Computed values

According to GGA-PBE, ErSmTi2Fe22 intermetallic (Cm) has a formation energy of -0.1 eV per atom.

According to MACE-MPA-0 (machine-learned potential), FeCoNi6 (P4/mmm) has a formation energy of 0.0 eV per atom.

According to vdW-DF2, cubic magnesium stannide has a formation energy of -0.2 eV per atom. Experimentally, it has a formation enthalpy of -76.57 kJ/mol (antifluorite, 300 K).

According to GGA-PBE, Zr2HfSiO8 (Pm) (remark: doubtful: it includes the strain energy of another functional's geometry) has a formation energy of -3.1 eV per atom.

At the PET-OMat-S (machine-learned potential) level, Co3Ge2 (cobalt germanide) (P-6m2) shows a formation energy of -0.1 eV per atom.

At the r2SCAN+D3(BJ) level, ReVS2Te2 (P-6m2) shows a formation energy of -0.3 eV per atom.

According to GGA-PBEsol, ZrWMo4N6 (zirconium tungsten molybdenum nitride) (P3m1) has a formation energy of -0.7 eV per atom.

According to PET-OMat-S (machine-learned potential), NiCu (P-6m2) has a formation energy of 0.0 eV per atom.

According to DFT-LDA, ordered CrW0.5Mo0.5N2 (P3m1) (P3m1 ordering, 14% unlike pairs) (remark: doubtful: it includes the strain energy of another functional's geometry) has a formation energy of -0.8 eV per atom.

At the r²SCAN level, Ag3ClBr2 (P-3m1) shows a formation energy of -0.6 eV per atom.

At the GGA-PBEsol level, HfWTe8 (hafnium tungsten telluride) (P422) (remark: doubtful: it includes the strain energy of another functional's geometry) shows a formation energy of -0.2 eV per atom.

According to rev-vdW-DF2, W2SSe3 (P3m1) (remark: doubtful: it includes the strain energy of another functional's geometry) has a formation energy of -0.6 eV per atom.

According to MACE-MPA-0 (machine-learned potential), ordered HgS0.5Se0.5 (Amm2) (remark: doubtful: it includes the strain energy of another functional's geometry) has a formation energy of 0.1 eV per atom.

According to GGA-PBEsol, Sr3Fe2O5Br2 (I4/mmm) has a formation energy of -2.2 eV per atom.

According to rev-vdW-DF2, Pb4S2SeTe (Pmm2) has a formation energy of -0.5 eV per atom.

According to PET-OMat-S (machine-learned potential), GaNbC2 (gallium niobium carbide) (P6_3mc) has a formation energy of 0.4 eV per atom.

According to r²SCAN, CdMnBi2 intermetallic (P4/nmm) (remark: not the ground state; doubtful: it includes the strain energy of another functional's geometry) has a formation energy of 0.2 eV per atom.

According to MACE-MPA-0 (machine-learned potential), Al4GaBN6 (P3m1) has a formation energy of -1.1 eV per atom.

According to MACE-MPA-0 (machine-learned potential), Pb2NbSnO6 (P4/mmm) has a formation energy of -1.8 eV per atom.

At the r²SCAN level, ScIn2AlO6 (scandium indium aluminum oxide) (P-6m2) shows a formation energy of -2.6 eV per atom.

According to r²SCAN, ordered Hf0.5Zr0.5C (Fd-3m) (remark: doubtful: it includes the strain energy of another functional's geometry) has a formation energy of -1.1 eV per atom.

According to DFT-LDA, BiSbSe3 (R3m) has a formation energy of 0.0 eV per atom.

At the GGA-PBE level, BaSc2SnO6 (barium scandium tin oxide) (R32) shows a formation energy of -2.6 eV per atom.

At the SCAN level, CuIr intermetallic (P-6m2) shows a formation energy of 0.1 eV per atom.

According to DFT-LDA, Ti3N2P2 (P2_1/m) has a formation energy of -1.2 eV per atom.

At the PBE+U level, Cs4Rb2Co2O5 (C2/m) shows a formation energy of -1.4 eV per atom.

At the PET-OMat-S (machine-learned potential) level, SiPb (I-4m2) shows a formation energy of 0.6 eV per atom.

According to PET-OMat-S (machine-learned potential), TiNbCo4Al2 intermetallic (P-4m2) has a formation energy of -0.3 eV per atom.

According to revTPSS, hexagonal dinickel silicide has a formation energy of -0.6 eV per atom. Measurements on Ni2Si (orthorhombic, Pnma) find a formation enthalpy of -34.1 kcal/mol, or -0.493 eV/atom (298 K).

At the PBE+U level, V3SnO4F6 (Fm-3m) shows a formation energy of -2.5 eV per atom.

At the MACE-MPA-0+D3(BJ) (machine-learned potential) level, niobium pentoxide (P2/m) (remark: doubtful) shows a formation energy of -2.7 eV per atom. In experiments on it, the formation enthalpy is -454 kcal/mol (high-temperature form, 298 K).

At the DFT-LDA level, TaSi4C4Sn (R3m) (remark: doubtful: it includes the strain energy of another functional's geometry) shows a formation energy of 0.0 eV per atom.